Computed values

formula	symmetry	theory	ΔHf [eV per atom]
Li6BBiN2	P1, No. 1	r²SCAN	-0.80
ZnGeTeO6	P312, No. 149	r²SCAN	-1.43
YOBr	P4/nmm, No. 129	r2SCAN+rVV10	-3.27
Ta4C2PO2	P6_3/mmc, No. 194	r2SCAN+rVV10	-1.42